* AlMo5RhRu (No. 25): GGA-PBEsol bulk elastic modulus 268 GPa
* In3GaGe4O14 (R-3m): GGA-PBEsol bulk elastic modulus 214 GPa
* CsLaS2 (No. 194): SevenNet-l3i5 (machine-learned potential) bulk elastic modulus 34 GPa
* AlHfZr2 (No. 123): HSE bulk elastic modulus 105 GPa
* Ba3ClI2P3Sr3 (No. 8): GGA-PBEsol bulk elastic modulus 30 GPa
* N4TaTi2Zr (No. 139): GGA-PBEsol bulk elastic modulus 304 GPa
* C4TiV3 (No. 221): PET-OMAD-S (machine-learned potential) bulk elastic modulus 276 GPa
* CrV (No. 221): PET-OMAD-S (machine-learned potential) bulk elastic modulus 210 GPa
* BaGa2O4 (No. 88): GGA-PBEsol bulk elastic modulus 107 GPa
* La4Sc (No. 166): GGA-PBEsol bulk elastic modulus 30 GPa
* AlAuBa2O4 (No. 123): MACE-MPA-0 (machine-learned potential) bulk elastic modulus 93 GPa
* CdSnPAs (I212121): PET-OMAD-S (machine-learned potential) bulk elastic modulus 58 GPa
* BiF4Fr2H2K (No. 139): PET-MAD-S 1.6 (machine-learned potential) bulk elastic modulus 26 GPa
* P6Si5Sn (No. 8): rVV10 bulk elastic modulus 41 GPa
* Cu3Ti (No. 225): PET-OMat-S (machine-learned potential) bulk elastic modulus 137 GPa
* Ni2AgGa2 (P-3m1): PET-OMat-S (machine-learned potential) bulk elastic modulus 117 GPa
* Bi3F4Se4Y (No. 156): HSE06+D3(BJ) bulk elastic modulus 42 GPa
* Ge3MoPd3Ti2 (No. 38): GGA-PBEsol bulk elastic modulus 183 GPa
* Ba6Bi2Br3Sb (No. 12): GGA-PBEsol bulk elastic modulus 22 GPa
* AgCsTe (No. 187): GGA-PBEsol bulk elastic modulus 27 GPa
* HfSn2SiO8 (I-4m2): GGA-PBEsol bulk elastic modulus 186 GPa
* LaRhTe (F-43m): r²SCAN bulk elastic modulus 93 GPa
* BrClO6Tl2 (No. 160): GGA-PBEsol bulk elastic modulus 19 GPa
* AuIn2Pt5 (No. 139): PET-OMAD-S (machine-learned potential) bulk elastic modulus 197 GPa
* CuNiSrZn2 (No. 63): GGA-PBEsol bulk elastic modulus 74 GPa
* Cu2P (No. 225): SG4 bulk elastic modulus 141 GPa
* Al2PZr6 (No. 189): GGA-PBEsol bulk elastic modulus 120 GPa
* LiRhS2 (P-3m1): GGA-PBEsol bulk elastic modulus 76 GPa
* MnOSc2 (No. 160): GGA-PBEsol bulk elastic modulus 103 GPa
* Bi2Mg2O7 (No. 12): HSEsol bulk elastic modulus 89 GPa
* Hf2Pt6Sr3Ti (No. 65): GGA-PBEsol bulk elastic modulus 104 GPa
* Lu2Ni2Te (No. 187): GGA-PBEsol bulk elastic modulus 88 GPa